## Mg2Rh (I4/mmm), (101) top surface, current along [010], single crystal with fully diffuse surfaces
r2SCAN + a Boltzmann size-effect model results
remark: not checked against measurements; its bulk resistivity comes from a calculation that missed its lab check
film resistivity ρ at t = 5 nm, T = 295 K: 25.1 μΩ-cm
film resistivity ρ at t = 10 nm, T = 295 K: 16.4 μΩ-cm
film resistivity ρ at t = 20 nm, T = 295 K: 11.6 μΩ-cm

## WC-type TaN, (10-10) top surface, current in that plane and perpendicular to [0001], single crystal with fully diffuse surfaces
r2SCAN + a Boltzmann size-effect model results
remark: not checked against measurements; its bulk resistivity comes from a calculation that missed its lab check
film resistivity ρ at t = 5 nm, T = 295 K: 190 μΩ-cm
film resistivity ρ at t = 10 nm, T = 295 K: 120 μΩ-cm
film resistivity ρ at t = 20 nm, T = 295 K: 79.9 μΩ-cm

## η2-CuAl, (100) top surface, current in that plane and perpendicular to [010], single crystal with fully diffuse surfaces
r2SCAN + a Boltzmann size-effect model results
remark: not checked against measurements; its bulk resistivity comes from a calculation that missed its lab check
film resistivity ρ at t = 5 nm, T = 295 K: 16.4 μΩ-cm
film resistivity ρ at t = 10 nm, T = 295 K: 10.6 μΩ-cm
film resistivity ρ at t = 20 nm, T = 295 K: 7.44 μΩ-cm

## tetragonal Ru2Al3 (I4/mmm), averaged over orientations, single crystal with fully diffuse surfaces
RPBE + a Boltzmann size-effect model results
remark: not checked against measurements; its bulk resistivity comes from a calculation that missed its lab check
film resistivity ρ at t = 5 nm, T = 295 K: 33.9 μΩ-cm
film resistivity ρ at t = 10 nm, T = 295 K: 24.3 μΩ-cm
film resistivity ρ at t = 20 nm, T = 295 K: 18.9 μΩ-cm
film resistivity ρ at t = 50 nm, T = 295 K: 15.4 μΩ-cm

## LuNi2Ge2 (I4/mmm), (111) top surface, current in that plane and perpendicular to [1-10], single crystal with fully diffuse surfaces
r2SCAN + a Boltzmann size-effect model results
remark: not checked against measurements; its bulk resistivity comes from a calculation that missed its lab check
film resistivity ρ at t = 5 nm, T = 295 K: 24.3 μΩ-cm
film resistivity ρ at t = 10 nm, T = 295 K: 20.5 μΩ-cm
film resistivity ρ at t = 20 nm, T = 295 K: 18.6 μΩ-cm

## face-centered cubic Au, averaged over orientations, single crystal with fully diffuse surfaces
r2SCAN + a Boltzmann size-effect model results
film resistivity ρ at t = 5 nm, T = 295 K: 10.0 μΩ-cm
film resistivity ρ at t = 10 nm, T = 295 K: 6.69 μΩ-cm
film resistivity ρ at t = 20 nm, T = 295 K: 4.82 μΩ-cm
film resistivity ρ at t = 50 nm, T = 295 K: 3.60 μΩ-cm

## tetragonal Mo3B2 (P4/mbm), averaged over orientations, single crystal with fully diffuse surfaces
r2SCAN with spin–orbit coupling + a Boltzmann size-effect model results
remark: not checked against measurements; its bulk resistivity comes from a calculation that missed its lab check
film resistivity ρ at t = 5 nm, T = 295 K: 31.3 μΩ-cm
film resistivity ρ at t = 10 nm, T = 295 K: 26.5 μΩ-cm
film resistivity ρ at t = 20 nm, T = 295 K: 24.2 μΩ-cm
film resistivity ρ at t = 50 nm, T = 295 K: 22.9 μΩ-cm

## YAu2 (I4/mmm), averaged over orientations, single crystal with fully diffuse surfaces
RPBE + a Boltzmann size-effect model results
remark: not checked against measurements; its bulk resistivity comes from a calculation that missed its lab check
film resistivity ρ at t = 5 nm, T = 295 K: 27.3 μΩ-cm
film resistivity ρ at t = 10 nm, T = 295 K: 19.9 μΩ-cm
film resistivity ρ at t = 20 nm, T = 295 K: 15.8 μΩ-cm
film resistivity ρ at t = 50 nm, T = 295 K: 13.4 μΩ-cm